First-principles data

We ran PBEsol ΔSCF on r2SCAN+rVV10 geometries on a C atom (bonded to N and 2 C; one of 2 alike) of intact adsorbed benzotriazole on monoclinic HfO<sub>2</sub> (-111) surface after fluorination (18.3 × 10¹⁴ F atoms/cm²) (coverage 0.76 per nm²) (remark: not checked against measurements; the surface is metastable, as it has a lower form; a bond of the surface opens) and found that its core-level C 1s binding-energy shift (relative to C bonded to N and 2 C in gaseous benzotriazole, a mean over 2 such atoms) is 1.17 eV.

We ran PBEsol ΔSCF on HSE06 geometries on a C atom (bonded to 1 H at 1.09 Å, 1 C at 1.70 Å and 2 Si at 1.86 to 1.87 Å; 3.8 Å from the defect's centre; 0.1 Å into the amorphous SiO2 from the interface at the Si face (0001) of 4H-SiC) at an O vacancy (charge +2; 2.7 Å into the amorphous SiO2 from the interface at the Si face (0001) of 4H-SiC) in a stack of SiO<sub>2</sub>/4H-SiC (polar faces) (remark: atoms' shifts narrowly missed their lab check; one small model of the interface; a final state kept from drawing electrons into an empty level; not converged with the cell's size) and found that its ΔE<sub>B</sub>(C 1s) relative to the same atom in the defect-free system is 2.19 eV and its C 1s chemical shift due to initial-state effects, relative to the same atom in the defect-free system is 2.14 eV.

We ran r2SCAN ΔSCF on r2SCAN+rVV10 geometries on a C atom (in a molecule with no bond to the surface; bonded to H, 2 C and Hf; one of 5 alike) of intact adsorbed HfCp(NMe2)3 on α-cristobalite SiO<sub>2</sub>(101) surface with 2.4 OSi(CH3)3 and 2.4 OH groups per nm² (coverage 0.61 per nm²) (remark: not checked against measurements; one of several forms of this termination) and found that its C 1s ΔBE relative to C bound to H, 2 C and Hf in gaseous CpHf[N(CH3)2]3 is -0.74 eV, its initial-state part of the C 1s shift (relative to C bonded to H, 2 C and Hf in gaseous HfCp(NMe2)3) is -0.09 eV and its final-state part of the C 1s core-level shift relative to C bonded to H, 2 C and Hf in gas-phase HfCp(NMe2)3 is -0.65 eV.

We ran r2SCAN ΔSCF on r2SCAN+rVV10 geometries on a C atom (bonded to 3 H and C; one of 3 alike) of intact adsorbed tBuCOOH on clean Cu(111) (coverage 1.14 per nm²) (remark: not checked against measurements; the hole is probably overscreened in this small cell) and found that its core-level C 1s binding-energy shift (relative to C bonded to 3 H and C in gaseous tBuCOOH, a mean over 3 such atoms, after adding the adsorbate-free surface's work function) is -0.67 eV and its final-state (screening) part of the C 1s shift (relative to C bonded to 3 H and C in gaseous tBuCOOH, a mean over 3 such atoms, after adding the adsorbate-free surface's work function) is -1.64 eV.

We ran r2SCAN ΔSCF on r2SCAN+rVV10 geometries on a C atom (bonded to 3 H and C) of intact adsorbed HNEtMe on O-covered Ir(111) (0.25 ML, fcc sites, 2×2) (coverage 0.98 per nm²) (remark: not checked against measurements; the hole is probably overscreened in this small cell) and found that its core-level C 1s binding-energy shift (relative to C bonded to 3 H and C in gaseous HNEtMe, after adding the adsorbate-free surface's work function) is 0.10 eV and its final-state (screening) part of the C 1s shift (relative to C bonded to 3 H and C in gaseous HNEtMe, after adding the adsorbate-free surface's work function) is -1.59 eV.

When a C atom (bonded to 2 F and C; C-F 1.30 Å, C-C 1.34 Å) of intact adsorbed hexafluorobutadiene on am-Al<sub>2</sub>O<sub>3</sub> with a surface F concentration of 7.2 at./nm² (coverage 0.90 per nm²) is calculated with HSE06 ΔSCF on r2SCAN+rVV10 geometries (remark: not checked against measurements; one small patch, and a learned potential made the glass; the surface is metastable, as it has a lower form), the ΔBE(C 1s) vs. C bonded to 2 F and C in C<sub>4</sub>F<sub>6</sub>(g) is 0.35 eV.

When a C atom (in C8H19N2Ta; bonded to N and 3 C) of the adsorbed product of the step O-H* + O-Ta(NtBu)(NEt2)2* → (O)2Ta(NtBu)(NEt2)* + HNEt2 (earlier: Ta(NtBu)(NEt2)3 binds at O-H and loses NEt2 as HNEt2) on amorphous InGaZnO<sub>4</sub> bearing 6.9 OH groups per square nanometer (coverage 0.86 per nm²) is calculated with r2SCAN ΔSCF on r2SCAN+rVV10 geometries (remark: not checked against measurements; one small patch, and a learned potential made the glass; the surface is metastable, as it has a lower form; the product may have lower forms), the core-level C 1s binding-energy shift (relative to C bonded to N and 3 C in gaseous Ta(NtBu)(NEt2)3) is -0.77 eV, the initial-state part of the C 1s shift (relative to C bonded to N and 3 C in gaseous Ta(NtBu)(NEt2)3) is -0.08 eV and the final-state (screening) part of the C 1s shift (relative to C bonded to N and 3 C in gaseous Ta(NtBu)(NEt2)3) is -0.69 eV.

When a C atom (bonded to 3 H and N; C-N 1.45 Å; one of 3 alike) of intact adsorbed Zr(NEtMe)4 on bare β-Si3N4(0001) (coverage 0.67 per nm²) is calculated with HSE06 ΔSCF on r2SCAN+rVV10 geometries (remark: not checked against measurements; the surface is metastable, as it has a lower form; partly dissociated, with a bond stretched by over 18%), the C 1s core-level shift (CLS) vs. gas-phase Zr(NEtMe)4 C bonded to 3 H and N, mean of 4 alike atoms is 0.41 eV.

When a C atom (bonded to H and 2 C, and to Rh of the surface; one of 4 alike) of intact adsorbed benzotriazole on clean Rh(111) (coverage 1.01 per nm²) is calculated with RPBE ΔSCF on r2SCAN+rVV10 geometries (remark: not checked against measurements), the core-level C 1s binding-energy shift (relative to C bonded to H and 2 C in gaseous benzotriazole, a mean over 4 such atoms, after adding the adsorbate-free surface's work function) is -1.15 eV.

When a C atom (bonded to 3 H and N; one of 4 alike) of intact adsorbed W(NtBu)2(NMe2)2 on bare cubic TaN(100), distorted (coverage 0.65 per nm²) is calculated with r2SCAN ΔSCF on r2SCAN+rVV10 geometries (remark: not checked against measurements; the thin slab distorts; the surface is metastable, as it has a lower form; the slab is probably too thin, so it may be 0.4 eV off; at best metastable, as a reacted form is lower; a bond of the surface opens), the core-level C 1s binding-energy shift (relative to C bonded to 3 H and N in gaseous W(NtBu)2(NMe2)2, after adding the adsorbate-free surface's work function) is -1.54 eV, the initial-state part of the C 1s shift (relative to C bonded to 3 H and N in gaseous W(NtBu)2(NMe2)2, after adding the adsorbate-free surface's work function) is 0.43 eV and the final-state (screening) part of the C 1s shift (relative to C bonded to 3 H and N in gaseous W(NtBu)2(NMe2)2, after adding the adsorbate-free surface's work function) is -1.97 eV.

When a C atom (in C2H6N; bonded to 3 H and N; one of 2 alike) of the adsorbed product of the step Ti(NMe2)4 → Ti(NMe2)3* + NMe2* on bare Pt(111) (coverage 0.94 per nm²) is calculated with PBEsol ΔSCF on r2SCAN+rVV10 geometries (remark: not checked against measurements; the program warned about the relaxation's electronic state; the product may have lower forms), the core-level C 1s binding-energy shift (relative to C bonded to 3 H and N in gaseous Ti(NMe2)4, a mean over 8 such atoms, after adding the adsorbate-free surface's work function) is 0.00 eV.

We ran PBEsol ΔSCF on r2SCAN geometries on a Pt<sub>i</sub> center in 4H-SiC (4H polytype, charge 0, atom: C with 3 Si at 1.78 to 1.90 Å and 1 Pt at 2.00 Å, 2.0 Å from the defect) (remark: such values missed their lab check) and found that its ΔE<sub>B</sub>(C 1s) relative to the same site in the perfect lattice is -0.62 eV and its ΔE<sub>B</sub>(C 1s) relative to the perfect-crystal C site average is -0.65 eV.

When a C atom (in C2H5; bonded to 3 H and C) of the adsorbed product of the step ZnEt* → Zn* + Et* (earlier: ZnEt2 dissociates at its bond to Et) on ZrO<sub>2</sub>(-111) (monoclinic, clean surface) (coverage 0.75 per nm²) is calculated with r2SCAN ΔSCF on r2SCAN+rVV10 geometries (remark: not checked against measurements; the product may have lower forms), the C 1s binding energy shift vs. C bonded to 3 H and C in gas-phase DEZ is -1.01 eV, the initial-state part of the C 1s shift (relative to C bonded to 3 H and C in gaseous ZnEt2) is 0.45 eV and the final-state (screening) part of the C 1s shift relative to C bonded to 3 H and C in gaseous ZnEt2 is -1.46 eV.

When a C atom (bonded to 3 H and C) of intact adsorbed EtOH on clean Pd(111) (coverage 0.95 per nm²) is calculated with PBEsol ΔSCF on r2SCAN+rVV10 geometries (remark: not checked against measurements), the core-level C 1s binding-energy shift (relative to C bonded to 3 H and C in gaseous EtOH, after adding the adsorbate-free surface's work function) is -1.26 eV.

When a C atom (in C9H17N2Zr; bonded to H, 2 C and Zr; one of 5 alike) of the adsorbed product of the step ZrCp(NMe2)3 → Zr(C5H5)(NMe2)2* + NMe2* on clean wurtzite ZnO(10-10) (coverage 0.75 per nm²) is calculated with r2SCAN ΔSCF on r2SCAN+rVV10 geometries (remark: not checked against measurements; the product may have lower forms), the C 1s core-level shift (CLS) vs. C bonded to H, 2 C and Zr in gas-phase ZrCp(NMe2)3 is 0.61 eV, the initial-state part of the C 1s shift (relative to C bonded to H, 2 C and Zr in gaseous ZrCp(NMe2)3) is 1.56 eV and the final-state (screening) part of the C 1s shift (relative to C bonded to H, 2 C and Zr in gaseous ZrCp(NMe2)3) is -0.95 eV.

When a C atom (bonded to H, 2 C and Mg; C-C 1.42 Å, C-Mg 2.33 Å; one of 5 alike) of intact adsorbed MgCp2 on bare (100)-oriented germanium surface with asymmetric dimers in a primitive (2×2) pattern (coverage 0.78 per nm²) is calculated with HSE06 ΔSCF on r2SCAN+rVV10 geometries (remark: not checked against measurements; partly dissociated, with a bond stretched by over 18%), the C 1s BE shift from Cp2Mg vapor (reference atom: C bonded to H, 2 C and Mg) is -0.75 eV.

We ran RPBE ΔSCF on r2SCAN+rVV10 geometries on a C atom (bonded to 2 H, and to N and Ti of the surface) of intact adsorbed CH2 on bare TiN (100) substrate (coverage 0.86 per nm²) (remark: not checked against measurements) and found that its work-function-corrected C 1s binding energy shift vs. C with 4 bonded H neighbours in CH<sub>4</sub> vapour (Φ of the adsorbate-free surface added) is -3.48 eV.

When the Sc<sub>Hf</sub>–C<sub>O</sub> pair in HfZrO<sub>4</sub> (Pc) (polar orthorhombic phase, Hf and Zr in alternate (001) planes, charge -1, on the O site with 2 Hf at 2.04 to 2.13 Å and 1 Zr at 2.17 Å, atom: C with 1 O at 1.53 Å, 2 Zr at 2.17 to 2.55 Å, 1 Hf at 2.19 Å and 1 Sc at 2.20 Å, part of the defect) is calculated with PBEsol ΔSCF on r2SCAN geometries (remark: such values missed their lab check), the C 1s core-level binding energy shift relative to substitutional C on the O site in charge state -2 is 2.31 eV.

We ran PBEsol ΔSCF on r2SCAN+rVV10 geometries on a C atom (in C3H7AlO; bonded to 3 H and C; one of 2 alike) of the adsorbed product of the step O-H* + O-AlMe(OiPr)* → (O)2Al(OiPr)* + CH4 (earlier: AlMe2(OiPr) monomer binds at O-H and loses Me as CH4) on hydroxylated hexagonal La<sub>2</sub>O<sub>3</sub>(0001) with a surface OH concentration of 10.0 × 10¹⁴ cm⁻² (coverage 0.83 per nm²) (remark: not checked against measurements; one of several forms of this termination; the surface is metastable, as it has a lower form; the product may have lower forms; a little less sure, as it converged slowly) and found that its ΔE<sub>B</sub>(C 1s) vs. C bonded to 3 H and C in AlMe2(OiPr)(g) is -1.20 eV.

We ran r2SCAN ΔSCF on r2SCAN+rVV10 geometries on a C atom (in C9H17N2Zr; bonded to 3 H and N; one of 4 alike) of reacted ZrCp(NMe2)3 (split into C9H17N2Zr (on Al and N) and C2H6N (on Al)) on bare AlN (10-10) substrate (coverage 0.59 per nm²) (remark: not checked against measurements; other products may be lower) and found that its shift in C 1s binding energy from that of C bonded to 3 H and N in tris(dimethylamido)cyclopentadienylzirconium vapour is -0.29 eV, its initial-state part of the C 1s shift (relative to C bonded to 3 H and N in gaseous ZrCp(NMe2)3) is 0.80 eV and its final-state (screening) component of the C 1s core-level shift relative to C bonded to 3 H and one N neighbour in gaseous cyclopentadienyltris(dimethylamino)zirconium is -1.09 eV.

We ran PBEsol ΔSCF on r2SCAN+rVV10 geometries on a C atom (in C8H24N4Ta; bonded to 3 H and N; one of 8 alike) of reacted Ta(NMe2)5 (split into C8H24N4Ta (on Ni and Si) and C2H6N (on Ni and Si)) on bare NiSi(010), in the setting Pnma, whose b is the shortest axis (coverage 0.44 per nm²) (remark: not checked against measurements; the thin slab distorts; the surface is metastable, as it has a lower form; other products may be lower; a charge-transfer final state, so the main line may lie higher) and found that its C 1s XPS chemical shift vs. C bonded to 3 H and N in gas-phase Ta[N(CH3)2]5 (adsorbate-free surface work function added) is 0.41 eV.

When the V<sub>B</sub>–C<sub>B</sub> pair in hexagonal BN (at the measured lattice, charge -2, atom: C with 3 N at 1.28 to 1.43 Å, part of the defect) is calculated with r2SCAN ΔSCF (remark: such values missed their lab check; less sure, as charge may have moved towards the hole), the C 1s core-level binding energy shift relative to substitutional C on the N site in charge state -1 is 6.41 eV and the final-state component of the C 1s CLS (vs. C_N with q = -1) is 0.19 eV.

When a C atom (bonded to 3 H and F) of intact adsorbed CH3F on Ru(0001) with one hcp-bound O atom per four top-layer Ru atoms (2×2 periodicity) (coverage 0.99 per nm²) is calculated with r2SCAN ΔSCF on r2SCAN+rVV10 geometries (remark: not checked against measurements), the ΔBE(C 1s) vs. C bonded to 3 H and F in CH<sub>3</sub>F(g) (adsorbate-free surface work function added) is -1.52 eV, the initial-state part of the C 1s shift (relative to C bonded to 3 H and F in gaseous CH3F, after adding the adsorbate-free surface's work function) is 1.10 eV and the final-state (screening) part of the C 1s shift (relative to C bonded to 3 H and F in gaseous CH3F, after adding the adsorbate-free surface's work function) is -2.62 eV.

When a C atom (bonded to 3 H and C; one of 2 alike) of intact adsorbed acetone on clean Co(0001) (coverage 1.19 per nm²) is calculated with r2SCAN ΔSCF on r2SCAN+rVV10 geometries (remark: not checked against measurements), the core-level C 1s binding-energy shift (relative to C bonded to 3 H and C in gaseous acetone, after adding the adsorbate-free surface's work function) is -1.64 eV, the initial-state part of the C 1s shift (relative to C bonded to 3 H and C in gaseous acetone, after adding the adsorbate-free surface's work function) is 0.95 eV and the final-state (screening) part of the C 1s shift (relative to C bonded to 3 H and C in gaseous acetone, after adding the adsorbate-free surface's work function) is -2.59 eV.

We ran r2SCAN ΔSCF on r2SCAN+rVV10 geometries on a C atom (bonded to N and 3 C; one of 2 alike) of intact adsorbed W(NtBu)2(NMe2)2 on bare Mo(110) (coverage 0.65 per nm²) (remark: not checked against measurements; partly dissociated, with a bond stretched by over 18%; at best metastable, as a reacted form is lower) and found that its core-level C 1s binding-energy shift (relative to C bonded to N and 3 C in gaseous W(NtBu)2(NMe2)2, after adding the adsorbate-free surface's work function) is -0.42 eV, its initial-state part of the C 1s shift (relative to C bonded to N and 3 C in gaseous W(NtBu)2(NMe2)2, after adding the adsorbate-free surface's work function) is 1.48 eV and its final-state (screening) part of the C 1s shift (relative to C bonded to N and 3 C in gaseous W(NtBu)2(NMe2)2, after adding the adsorbate-free surface's work function) is -1.90 eV.

We ran r2SCAN ΔSCF on r2SCAN+rVV10 geometries on a C atom (bonded to F and 2 C, and to Ga of the surface; one of 2 alike) of intact adsorbed hexafluorobutadiene on bare GaN (10-10) substrate (coverage 1.01 per nm²) (remark: not checked against measurements) and found that its C 1s core-level shift (CLS) vs. C bonded to 2 C and F in gas-phase C<sub>4</sub>F<sub>6</sub> is -3.24 eV, its initial-state part of the C 1s shift (relative to C bonded to 2 C and F in gaseous C4F6) is -0.89 eV and its final-state (screening) part of the C 1s shift (relative to C bonded to 2 C and F in gaseous C4F6) is -2.35 eV.

When a C atom (bonded to 3 H and Al; one of 2 alike) of intact adsorbed AlMe2Cl on uncovered (100) face of Si<sub>0.5</sub>Ge<sub>0.5</sub>, reconstructed into asymmetric dimers with primitive (2×2) periodicity (coverage 0.82 per nm²) is calculated with HSE06 ΔSCF on r2SCAN+rVV10 geometries (remark: not checked against measurements; one random arrangement of the alloy; at best metastable, as a reacted form is lower), the C 1s XPS chemical shift vs. gas-phase Al(CH3)2Cl (its C bonded to 3 H and Al) is -1.65 eV.

We ran HSE06 ΔSCF on r2SCAN+rVV10 geometries on a C atom (in C6H16NSi; bonded to 3 H and C; one of 4 alike) of reacted SiH3(NiPr2) (split into C6H16FNSi (with F from the slab, with no bond to the surface) and H (on Si)) on F-covered Si(100)-p(2×1) with all dimers doubly occupied (one F per dimer Si) (coverage 0.85 per nm²) (remark: not checked against measurements; other products may be lower) and found that its ΔBE(C 1s) vs. C bonded to 3 H and C in SiH<sub>3</sub>(NiPr<sub>2</sub>)(g) is -0.18 eV.